Computed values

cesium lithium molybdate (#173) / DFT-r2SCAN / m_e*: 8.30 m₀
Na₂NpS₃ (#12) / DFT-r2SCAN / m_e*: 13.00 m₀
PrSiP₃ (#33) / DFT-r2SCAN / m_e*: 0.62 m₀
AgScW₂O₈ (#1) / DFT-r2SCAN / m_e*: 2.90 m₀
CsCePo₂ (#166) / r2SCAN+rVV10 / m_e*: 20.00 m₀
Li₂SrPaCl₈ (#65) / r2SCAN+rVV10 / m_e*: 10.00 m₀
orthorhombic terbium chromite / r2SCAN+U / m_e*: 1.30 m₀
KSnCl2F (P21/m) / r2SCAN+rVV10 / m_e*: 0.74 m₀
C₁₁H₁₅FN₂O₅ (#5) / r2SCAN+rVV10 / m_e*: 12.00 m₀
KAgBaCl₄ (#11) / r2SCAN+rVV10 / m_e*: 0.50 m₀
BaY₂Te₄ (#62) / r2SCAN+rVV10 / m_e*: 0.46 m₀
K₂CeYS₄ (#10) / r2SCAN+rVV10 / m_e*: 0.81 m₀
CsMn(NO₂)₃ (#146) / r2SCAN+U / m_e*: 15.00 m₀
RbGeH (P21/m) / r2SCAN+rVV10 / m_e*: 0.19 m₀
Rb₃PaU₃Te₈ (#166) / r2SCAN+rVV10 / m_e*: 4.00 m₀
Na₂NbPN₄ (#82) / DFT-r2SCAN / m_e*: 1.20 m₀
SrPdWO₆ (#149) / DFT-r2SCAN / m_e*: 3.20 m₀
Cs2WF6 (P-3m1) / r2SCAN+U / m_e*: 17.00 m₀
Cs₂U₃MoO₁₂ (#166) / r2SCAN+U / m_e*: 8.00 m₀
Sr₂FeAuO₆ (#12) / r2SCAN+U / m_e*: 0.63 m₀
BSF (#11) / r2SCAN+rVV10 / m_e*: 0.50 m₀
Lu₁₅ScO₂₄ (#5) / DFT-r2SCAN / m_e*: 0.47 m₀
MgCoSnO₄ (#74) / r2SCAN+U / m_e*: 0.34 m₀
Li₄FeGeO₆ (#5) / r2SCAN+U / m_e*: 5.60 m₀
Ag₂HgIBr₃ (#8) / r2SCAN+rVV10 / m_e*: 0.32 m₀
anti-PbCl2-type rubidium telluride / r2SCAN+rVV10 / m_e*: 0.27 m₀
Ba₆Nd₂Ti₄O₁₇ (#194) / DFT-r2SCAN / m_e*: 5.30 m₀
C₁₇H₁₆N₂ (#2) / r2SCAN+rVV10 / m_e*: 6.00 m₀
K3Sr2IrO6 (C2/m) / DFT-r2SCAN / m_e*: 9.00 m₀
Rb₂ZrCl₂F₄ (#12) / DFT-r2SCAN / m_e*: 12.00 m₀
RbLiLa₂Se₄ (#63) / r2SCAN+rVV10 / m_e*: 0.72 m₀
Eu₂I₃Br (#156) / r2SCAN+rVV10 / m_e*: 0.72 m₀